1. cubic copper in Fm$\bar{3}$m, No. 225, P at a vacancy trap site, equilibrated vacancies, P_PH$_{3}$ = P_H$_{2}$ = 1 bar, provided no compound phase forms: RPBE on rescaled r²SCAN geometries (remark: not checked against measurements) base-10 logarithm of the solid solubility of phosphorus at 100 °C in atoms per matrix atom -3.0
2. cubic ruthenium aluminide in Pm$\bar{3}$m, No. 221, point defect $\mathrm{P_{i}}$, P_P2 = 1 bar, solid solution only, compounds not considered: PBEsol on rescaled r²SCAN geometries (remark: not checked against measurements) base-10 logarithm of the solid solubility of phosphorus at 100 °C in atoms per matrix atom -27.6, base-10 logarithm of the solid solubility of phosphorus at 400 °C in atoms per matrix atom -17.5, base-10 logarithm of the solid solubility of phosphorus at 800 °C in atoms per matrix atom -12.8
3. cubic molybdenum in Im$\bar{3}$m, No. 229, P at a vacancy trap site, equilibrium vacancies, 1 bar P2, compound formation excluded: RPBE on rescaled r²SCAN geometries (remark: not checked against measurements; beyond the dilute limit, so only a formal value) base-10 logarithm of the solid solubility of phosphorus at 100 °C in atoms per matrix atom 3.9, base-10 logarithm of the solid solubility of phosphorus at 400 °C in atoms per matrix atom 0.5, base-10 logarithm of the solid solubility of phosphorus at 800 °C in atoms per matrix atom -1.1
4. tetragonal titanium aluminide in P4/mmm, No. 123, point defect $\mathrm{P_{i}}$, P_P2 = 1 bar, solid solution only, compounds not considered: PBEsol on rescaled r²SCAN geometries (remark: not checked against measurements; run without spin, though r2SCAN would give the crystal moments) base-10 logarithm of the solid solubility of phosphorus at 400 °C in atoms per matrix atom -2.3, base-10 logarithm of the solid solubility of phosphorus at 800 °C in atoms per matrix atom -3.4
5. cubic nickel monoaluminide in Pm$\bar{3}$m, No. 221, point defect $\mathrm{P_{i}}$, P_P2 = 1 bar, solid solution only, compounds not considered: RPBE on rescaled r²SCAN geometries (remark: not checked against measurements) base-10 logarithm of the solid solubility of phosphorus at 100 °C in atoms per matrix atom -45.5, base-10 logarithm of the solid solubility of phosphorus at 400 °C in atoms per matrix atom -26.9, base-10 logarithm of the solid solubility of phosphorus at 800 °C in atoms per matrix atom -18.3
6. cubic Al1 Ir1 in Pm$\bar{3}$m, No. 221, point defect $\mathrm{P_{i}}$, p(PH$_{3}$) = p(H$_{2}$) = 1 bar, assuming no compound formation: RPBE on rescaled r²SCAN geometries (remark: not checked against measurements; the real crystal is probably full of vacancies, unlike this ideal one; the small cell strains the interstitial, raising its energy) base-10 logarithm of the solid solubility of phosphorus at 100 °C in atoms per matrix atom -81.3, base-10 logarithm of the solid solubility of phosphorus at 400 °C in atoms per matrix atom -44.5, base-10 logarithm of the solid solubility of phosphorus at 800 °C in atoms per matrix atom -27.4
7. tetragonal copper dialuminide in I4/mcm, No. 140, point defect $\mathrm{P_{i}}$, P_P2 = 1 bar, solid solution only, compounds not considered: r²SCAN+rVV10 on rescaled r²SCAN geometries (remark: not checked against measurements) base-10 logarithm of the solid solubility of phosphorus at 100 °C in atoms per matrix atom -5.1, base-10 logarithm of the solid solubility of phosphorus at 400 °C in atoms per matrix atom -4.8, base-10 logarithm of the solid solubility of phosphorus at 800 °C in atoms per matrix atom -4.6
8. W in Im-3m, P trapped at a vacancy, vacancies in equilibrium, under 1 bar each of PH3 and H2, if no compound forms: RPBE on rescaled r²SCAN geometries (remark: not checked against measurements) base-10 logarithm of the solid solubility of phosphorus at 100 °C in atoms per matrix atom -17.1, base-10 logarithm of the solid solubility of phosphorus at 400 °C in atoms per matrix atom -8.7, base-10 logarithm of the solid solubility of phosphorus at 800 °C in atoms per matrix atom -4.6